| Formula | Space group | Functional | Theoretical density [g/cc] | Mean nearest-neighbor separation [Å] | a [Å] | b [Å] | c-axis length [Å] | Mean interatomic distance between zinc and its 4 nearest neighbouring atoms [Å] |
|---|---|---|---|---|---|---|---|---|
| Zn3CdSe4 | Amm2 | hybrid DFT (HSE06) | 5.022 | 2.480 | 4.114 | 9.885 | 10.15 | 2.488 |